Calculated properties

At the HSE level, Th<sub>2</sub>NSbO (I-4m2) shows a calculated min. direct gap of 1.028 eV and a harmonic average of the effective mass of holes over crystal directions of 0.287 m_e.
At the GGA-PBEsol level, the (11-20) facet of Zr<sub>4</sub>GeC<sub>2</sub>S (P-6m2) (6.7 Å thick layer) shows a surface formation energy of 2.30 J/m^2.
According to HSE, a neutral W-on-Mo antisite (next to 1 Ge and 9 Si) in W2Mo2GeSi7 (P4mm) (48-atom cell, from the pure elements) (remark: doubtful: it includes the strain energy of another functional's geometry) has a defect formation enthalpy ΔH<sub>f</sub> of 0.56 eV.
At the HSE level, the (11-20) facet of GaB<sub>2</sub>P<sub>2</sub>Sb (P3m1) (7.2 Å thick layer) shows an E<sub>vac</sub> − E<sub>CBM</sub> of 4.35 eV.